| Formula | Symmetry | System | Theory | Remark | Result |
|---|---|---|---|---|---|
| bare InP(110) | - | O atom (bonded to P and In of the surface) of reacted RuO4 (split into O3Ru (on In and P) and O (on In and P)), coverage 0.68 per nm² | r²SCAN on r²SCAN+rVV10 geometries | other products may be lower | ground-state q_Bader(O) -1.45 e; O Bader charge (core-hole state, incl. hole charge) -0.86 e; number of electrons gained by the adsorbate on core-hole formation from Bader analysis, which overestimates the charge transfer 0.37 |
| hydroxylated wurtzite ZnO(0001), with 5.6 bridging OH per nm² | - | adsorbed product of the step O-SnCl3* + H2O → O-SnCl2(OH)* + HCl (earlier: SnCl4 binds at O-H and loses Cl as HCl), coverage 0.92 per nm² | r²SCAN on r²SCAN+rVV10 geometries | the slab has an unscreened polarization field; the product may have lower forms | change in vacuum level on adsorption (after minus before) 2.14 eV |
| atomic F on a single HfS₂ sheet (1T polytype, isolated adatom) | - | - | transition-state theory on r²SCAN+rVV10 | this method missed its lab check on barriers; may depend on the cell and k-mesh | single-path hopping rate in the most favorable direction at 25 °C 0.034 s⁻¹; single-path hopping rate in the most favorable direction at 100 °C 24 s⁻¹; single-path hopping rate in the most favorable direction at 250 °C 41000 s⁻¹; single-path hopping rate in the most favorable direction at 400 °C 2.6e+06 s⁻¹ |
| OH⁻ attack, with N(CH₃)₄⁺, on the Si-Si bond of SiH₂-Si in water, at an edge site of a ten-atom Si cluster capped with H that models a Si(100) surface | - | associative reaction path, 1 M etchant as a preformed complex, 3 added explicit waters | ωB97M-V/SMD//B3LYP-D4 | this method missed its lab check | Gibbs free energy of activation ΔG‡ at 25 °C for the greatest climb from the reactants or any previously reached minimum 37.6 kJ/mol; log10 of the Eyring rate constant per bond (s⁻¹) at 25 °C and 1 M preassociated etchant 6.2 |
| hydroxylated α-Al2O3(0001), with 15.3 bridging OH per nm² | - | band of the rock of CH3 bonded to Si (mixed with the antisymmetric Si-C stretch of CH3 bonded to Si; the 3rd highest in wavenumber of 3 such; 2 modes per cell) at the reacting site before the step O-SiMe3* + TiCl4 → O-TiCl3* + SiMe3Cl (earlier: SiMe3(NMe2) binds at O-H and loses NMe2 as HNMe2), 1.4 nm² cell | DFT-PBEsol | not checked against measurements | IR intensity per cell with the field normal to the surface 1.5 km/mol |
| tin at the coincidence-lattice interface of rhodium (111) with the tantalum-terminated (0001) face of WC-type TaN | - | lowest-energy site, one solute atom per 1.00 nm², 16:13 surface unit cell match, twist angle 13.9°, TaN strain 1.5% and 1.5% | DFT-r2SCAN | an idealized interface, with no sites tried inside the TaN | shortest Sn-Rh distance from the solute 2.70 Å; atoms-in-molecules (AIM) charge of the Sn solute atom 0.80 e; Voronoi volume of the Sn solute 14.9 Å3 |
| H₂* → 2 H* on CO-precovered Ru(0001) (5.9 CO/nm²) | - | simulation cell of 1.02 nm² in the surface plane | rev-vdW-DF2 | this method missed its lab check on clean surfaces' barriers | activation energy from the adsorbed reactant 0.05 eV; reverse activation barrier from the separately adsorbed products 0.76 eV; transition-state level on the energy profile, with the gas-phase reactant as zero -0.46 eV; ΔΔE_TS (covered − clean, each vs. gas phase) 0.03 eV |
| amorphous In-Ga-O with In:Ga = 2:1 | - | O atom (bonded to 3 In and 2 Ga at 2.06 to 2.54 Å), undefected host, quenched structure no. 3 | HSE06 on r²SCAN geometries | such values missed their lab check; a learned potential made the glass | ¹⁷O quadrupole coupling constant (C_Q) -2.56 MHz |
| cubic MgZn₃Se₄ | P4̄3m | fluorine substitutional on selenium (F_Se), ordered phase of the alloy | r²SCAN with HSE06 band edges | this method missed its lab check | upper limit of the stable charge-state range 1 e; minimum stable charge state -1 e |
| quartz (SiO₂) | P3₂21 | hafnium-sodium pair (Hf_Si–Naᵢ), spin-polarized, total moment 0 μB at charge state +1 and 1 μB at charge state 0 | DFT-HSE06 | one charge is never the lowest (negative U); from an extrapolated curve; such barriers missed their lab check, and real ones can be far lower | classical barrier for electron capture at charge state +1 (configuration-coordinate diagram) 0.06 eV; activation barrier for capture of an electron at charge +1, Marcus model 0.06 eV |
| α-PbO₂-type TiO₂ with 2 Zn and 4 Ta both substituting for Ti per 12 formula units | - | lowest-energy configuration found, zero stress | DFT-PBEsol | the same calculation in r2SCAN+rVV10 missed its lab check; these methods wrongly put other TiO2 phases below rutile; the α-PbO2-type cell's phonons weren't tested | ΔE vs. rutile -14.4 meV per formula unit |
| amorphous HfO₂ bearing 6.7 fluorine atoms per square nanometer | - | O atom (bonded to C) of intact adsorbed CO2, coverage 0.84 × 10¹⁴ cm⁻² | r²SCAN ΔSCF on r²SCAN+rVV10 geometries | not checked against measurements; one small patch, and a learned potential made the glass; the surface is metastable, as it has a lower form; a bond of the surface opens; less sure, as electrons probably drifted into a level that the hole pulls down | O 1s core-level shift (CLS) from the line of O bound to C in gas-phase CO₂ -0.16 eV; O 1s BE shift due to final-state effects, referenced to O bound to C in CO₂ vapor -1.40 eV |
| gas-phase oxidative addition Ru(CH3)Cp(CO) + HBr → RuH(CH3)CpBr(CO) | - | - | ωB97X-D3(BJ) | a species has a lower, rearranged form | molar reaction entropy ΔrS at T = 298 K and p = 1 bar -164.2 J/(mol K); ZPE correction to ΔH_rxn 17.3 kJ/mol |
| CHCHCHCHCCH₂C on Ir(100) | - | - | rev-vdW-DF2 | this method missed its lab check | formation energy relative to CH₄(g) and H₂(g) 5.07 eV |
| gas-phase dissociation MnCp(CO)2(N2)⁺ → Mn(CO)2(N2) + Cp⁺ | - | - | ωB97M-V//ωB97X-D3(BJ) | not checked against measurements; the double hybrid and the other functionals disagree | energy of dissociation at 0 K 5.67 eV |
| bixbyite In₂O₃ | Ia3̄ | technetium substitutional on indium (Tc_In), In site type: 6 × O at mean 2.19 Å, spin polarization 2 μB at q = +2 and 3 μB at q = +1, metastable minimum used for q = +1 | DFT-HSE06 | such values missed their lab check | ΔE_rel at q = +2, initial geometry q = +1 1.07 eV; dimensionless Huang–Rhys coupling constant S for the defect relaxing in charge state +2 from its charge +1 geometry 25; effective mode energy in charge state +2, one-dimensional +2/+1 configuration coordinate 39 meV; ΔE_rel at q = +1, initial geometry q = +2 1.20 eV; dimensionless Huang–Rhys coupling constant S for the defect relaxing in charge state +1 from its charge +2 geometry 29; effective mode energy in charge state +1, one-dimensional +2/+1 configuration coordinate 38 meV |
| clean (110) surface of molybdenum | - | surface Mo atom (bonded to H and 10 Mo; level with the adsorbate-free surface's top heavy atom; one of 2 alike) beside the adsorbed product of the step B2H6 → H* + B2H5* (B2H6 dissociates at its B-H bond), coverage 0.89 × 10¹⁴ cm⁻² | PBEsol ΔSCF on r²SCAN+rVV10 geometries | its lab check passed, but had no case like this; the product may have lower forms | Mo 3d5/2 binding energy (referenced to the Fermi level, calibrated to one measured line) 227.71 eV; binding energy offset of the molybdenum 3d5/2 photoemission peak from the substrate's own peak -0.19 eV |
| SiH₃CH₃ on Si-precovered (11.8 nm⁻²), Si-terminated TaSi₂(101̄2) | - | simulation cell of 1.53 nm² in the surface plane | rev-vdW-DF2 | - | adsorbate net charge from Bader charge analysis -0.04 e; ΔWF on adsorption -0.08 eV; highest unscaled harmonic adsorbate frequency ω_max 3021 1/cm |
| one Pd atom filling a single Nb vacancy 3.3 Å beneath the Si-terminated (101̄2) facet of NbSi₂ | - | - | rev-vdW-DF2 | - | Δz of Pd from the topmost clean-surface atoms (positive outward) -3.46 Å; displacement Δr of Pd from its nominal lattice site 0.19 Å; shortest Pd–Si distance 2.51 Å; Bader charge of the palladium atom -0.64 e; largest atomic displacement in the host lattice 0.26 Å |
| tetragonal TiAlN₂ | I4₁/amd | helium trapped by the titanium vacancy, 6 N adjacent to He, one Al atom relocated from its regular position to one of the Ti sites | PBEsol on rescaled r²SCAN geometries | not checked against measurements; the lone vacancy reconstructs, with one Al atom moved from its own site to a site of Ti | Eb of interstitial He to the vacancy (no ZPE, Eb > 0 for attraction) 3.91 eV; He–vacancy binding energy (relative to interstitial He, positive for attraction, with r2SCAN ZPE correction) 3.96 eV |
| a shorted capacitor of tetragonal (P4mm) KNbO3 (001) between NbO2-ended SrNbO3(001) electrodes | - | 17 cation planes thick, ending in KO, cubic perovskite SrNbO3 strained to fit the film, started as one domain, polarity named as it started | HSE06 band edges on the r²SCAN+rVV10 line-up | this method missed its lab check; the film split into two opposed domains, so its polarization and field are only means; sensitive to the k-mesh; carriers spilled into the film in r2SCAN+rVV10, so barriers and fields reflect a pinned band edge, not the interface; rough, as the potential in the film isn't linear | electron SBH at the interface on the tail side of the polarization vector -0.23 eV; electron barrier Φe at the interface with positive bound polarization charge -0.22 eV; hole Schottky barrier height with polarization pointing away from the interface 3.11 eV; hole Schottky barrier height with polarization pointing toward the interface 3.10 eV |
| hexagonal SiC | P6₃mc | 6H phase | DFT-r2SCAN | - | lattice parameter a 3.077 Å; cell length c 15.102 Å |
| In-doped monoclinic HfO₂ (P21/c) with In on 6.25% of cation sites and charge-compensating vacancies on 1.56% of O sites | - | lattice-matched to the polar phase's (111) plane under -2% biaxial strain, own minimum-energy orientation, cation disorder from a single Hf₃₀In₂O₆₃ SQS | HSE06 on r²SCAN+rVV10 geometries | not checked against measurements; the monoclinic phase is strongly distorted | energy of the highest filled state with respect to the polar Pca2_1 film's, with the anions as the alignment reference -0.04 eV; anion-aligned conduction band edge, with the polar Pca21 film's conduction band edge as zero -0.01 eV |
| amorphous In-Ga-Zn oxide (In:Ga:Zn = 2:1:3) | - | Ga atom (bonded to 5 O at 1.86 to 2.25 Å), defect-free, quenched sample 4 | HSE06 on r²SCAN geometries | such values missed their lab check; a learned potential made the glass | ⁷¹Ga quadrupolar coupling constant C_Q -12.4 MHz |
| aqueous cleavage of the In-O bond of In(OH)2(H2O)-OZn(OH)(H2O)2 (a cluster model of an oxide of In, Ga, Zn or Sn, such as IGZO or ITO) by oxalic acid | - | explicit solvation by 3 further H2O, 1 mol dm⁻³ etchant, mechanism in which the metal first coordinates the new ligand | ωB97M-V/C-PCM//B3LYP-D4 | this method missed its lab check; includes the metal's uptake of water; the metal may hold too few waters; forms with a further bridge, which can be much lower, were left out | ΔG_TS1 relative to the sum of the isolated reactants (In–O bond making, T = 25 °C) -75.7 kJ/mol; relative free energy ΔG of IM1 at 25 °C (bond still intact, new ligand other than water at the metal centre, separated reactants taken as zero) -105.8 kJ/mol; ΔG‡(TS2) with respect to the separated reactants for In–O bond formation at 25 °C -100.4 kJ/mol; ΔG of the second intermediate vs. separated reactants (bond intact, new ligand other than H2O on the metal, 25 °C) -135.6 kJ/mol; free energy of the third transition state (In-O bond breaking with hydrogen transfer) with respect to the isolated reactants at 25 °C -82.3 kJ/mol |
| wurtzite polymorph of Al₀.₇₅Sc₀.₂₅N with P substituting for 2.08 of every 100 anions | - | fully relaxed, one Al₃₆Sc₁₂PN₄₇ SQS, lowest unconstrained polarization switching pathway found for 48 f.u. | r²SCAN+rVV10 | - | volume per cation at the transition state 23.07 Å3; c/a ratio at the saddle point 1.548; calculated bandgap energy (at the transition state) 3.00 eV |
| V_O near the interface of Al₂O₃ with cation-terminated In₀.₅Ga₀.₅As(001) | - | 0.0 Å into the amorphous Al2O3 from interface 2, the lower cation-terminated (001) face of In0.5Ga0.5As against Al2O3, total charge +1, reaction: H in the O vacancy → the vacancy + H on a nearby anion | HSE06 + transition-state theory with a kT/h prefactor | one path at one site in one model; not checked against measurements | log10(k_forward [s⁻¹]), ZPE included, at 125 °C -10.5; log10(k_forward [s⁻¹]), ZPE included, at 400 °C -0.7 |
| pristine monoclinic WO₃(001) | - | etch step F2(g) → F (on 1 O) + F (on 1 W) (F2 breaking its F-F bond), lateral cell area of 1.08 nm² | transition-state theory on r²SCAN+rVV10 | not checked against measurements; a lower path may exist | log10 of the rate per vacant site in s⁻¹ for barrier crossing from the gas phase, 1 Torr and 25 °C 4.9; log10 of the rate per vacant site in s⁻¹ for barrier crossing from the gas phase, 1 Torr and 250 °C 3.6; log10 of the rate per vacant site in s⁻¹ for barrier crossing from the gas phase, 1 Torr and 600 °C 3.1; log10(k/s⁻¹) from the adsorbed state at 25 °C 9.7; log10(k/s⁻¹) from the adsorbed state at 250 °C 10.3; log10(k/s⁻¹) from the adsorbed state at 600 °C 10.7 |
| C | Fd-3m | Cl on C's site, net spin 2 μB at charge -1 and 1 μB at charge -2 | DFT-HSE06 | - | charge-state transition level (-1/-2) referenced to the VBM 5.23 eV; charge-state transition level (-1/-2) under the CBM 0.06 eV |
| elementary step Si₃H₈* + F* → SiH₃SiH₂SiH₂* + HF* on Si/Ti-terminated Ti₅Si₃(0001) | - | - | optB88-vdW//rev-vdW-DF2 | the same calculation in rev-vdW-DF2 missed its lab check; the program warned about an electronic state; a much lower path may exist; only an estimate, as no saddle converged | activation energy Ea (reference: reactants adsorbed separately) 2.48 eV |
| tetragonal IrO₂ | P4₂/mnm | potassium substitutional on iridium (K_Ir) | DFT-r2SCAN | not checked against measurements | K impurity formation energy, referenced to bulk K and bulk Ir 2.96 eV |
| a single Al adatom on Hf(0001) | - | - | RPBE | the same calculation in r2SCAN+rVV10 missed its lab check on barriers; the slab's magnetism may be an artefact | adatom migration barrier for hopping in the most favourable direction 0.201 eV |